DFT results

At the r2SCAN level, orthorhombic Co1 Cu1 La2 Mg4 (Amm2, orthorhombic) (remark: metallic, and in good metals electrons carry most of the heat) shows a B/G of 1.81, a P-wave velocity VP of 4.23 km/s, a transverse sound velocity of 2.38 km/s, an average sound velocity of 2.65 km/s, a Debye temp. of 278 K and a minimum lattice thermal conductivity κ_min of 0.62 W/m·K.
According to r2SCAN, Ni5S4 (I-42m) (remark: metallic, and in good metals electrons carry most of the heat) has a B/G of 2.65, a P-wave velocity VP of 5.73 km/s, a transverse sound velocity of 2.87 km/s, an average sound velocity of 3.22 km/s, a Debye temp. of 394 K and a minimum lattice thermal conductivity κ_min of 1.1 W/m·K.
At the r2SCAN level, BaMg7Al5 (Imm2) (remark: metallic, and in good metals electrons carry most of the heat) shows a B/G of 1.48, a P-wave velocity VP of 5.97 km/s, a transverse sound velocity of 3.56 km/s, an average sound velocity of 3.94 km/s, a Debye temp. of 419 K and a minimum lattice thermal conductivity κ_min of 0.93 W/m·K.
At the r2SCAN level, tetragonal Co1 Ir2 Pt1 (P4mm, tetragonal) (remark: metallic, and in good metals electrons carry most of the heat) shows a B/G of 1.91, a P-wave velocity VP of 5.00 km/s, a transverse sound velocity of 2.78 km/s, an average sound velocity of 3.09 km/s, a Debye temp. of 384 K and a minimum lattice thermal conductivity κ_min of 1.0 W/m·K.
At the r2SCAN level, monoclinic Ag1 La2 Ru1 Zn1 (P2₁/m, monoclinic) (remark: metallic, and in good metals electrons carry most of the heat) shows a B/G of 4.39, a P-wave velocity VP of 3.00 km/s, a transverse sound velocity of 1.25 km/s, an average sound velocity of 1.42 km/s, a Debye temp. of 146 K and a minimum lattice thermal conductivity κ_min of 0.37 W/m·K.
At the r2SCAN+rVV10 level, monoclinic C₁₀H₇Cu₃I₂N₂S (C2/m, monoclinic) shows a B/G of 2.35, a P-wave velocity VP of 3.08 km/s, a transverse sound velocity of 1.60 km/s, an average sound velocity of 1.79 km/s, a Debye temp. of 227 K and a minimum lattice thermal conductivity κ_min of 0.63 W/m·K.
At the r2SCAN level, Ba8Pt3Si43 (R32) (remark: metallic, and in good metals electrons carry most of the heat) shows a B/G of 1.45, a P-wave velocity VP of 6.17 km/s, a transverse sound velocity of 3.69 km/s, an average sound velocity of 4.09 km/s, a Debye temp. of 443 K and a minimum lattice thermal conductivity κ_min of 1.0 W/m·K.
According to r2SCAN+U, Sr6Co4O13 (C2/m) has a B/G of 2.09, a P-wave velocity VP of 6.03 km/s, a transverse sound velocity of 3.26 km/s, an average sound velocity of 3.64 km/s, a Debye temp. of 460 K and a minimum lattice thermal conductivity κ_min of 1.3 W/m·K.
At the r2SCAN level, rhombohedral Ag2 Cu9 La1 (R3̄m, rhombohedral) (remark: metallic, and in good metals electrons carry most of the heat) shows a B/G of 2.71, a P-wave velocity VP of 4.47 km/s, a transverse sound velocity of 2.22 km/s, an average sound velocity of 2.49 km/s, a Debye temp. of 305 K and a minimum lattice thermal conductivity κ_min of 0.84 W/m·K.
According to r2SCAN, YCuGa (C2/m) (remark: metallic, and in good metals electrons carry most of the heat) has a B/G of 1.73, a P-wave velocity VP of 4.87 km/s, a transverse sound velocity of 2.78 km/s, an average sound velocity of 3.09 km/s, a Debye temp. of 346 K and a minimum lattice thermal conductivity κ_min of 0.82 W/m·K.
At the r2SCAN+rVV10 level, hexagonal Bi2 Ca2 Sn1 (P6₃/mmc, hexagonal) (remark: metallic, and in good metals electrons carry most of the heat) shows a B/G of 3.15, a P-wave velocity VP of 2.90 km/s, a transverse sound velocity of 1.37 km/s, an average sound velocity of 1.54 km/s, a Debye temp. of 145 K and a minimum lattice thermal conductivity κ_min of 0.31 W/m·K.
At the r2SCAN+rVV10 level, monoclinic Bi1 Cd1 I1 Se2 (C2/m, monoclinic) shows a B/G of 2.04, a P-wave velocity VP of 2.98 km/s, a transverse sound velocity of 1.62 km/s, an average sound velocity of 1.81 km/s, a Debye temp. of 175 K and a minimum lattice thermal conductivity κ_min of 0.37 W/m·K.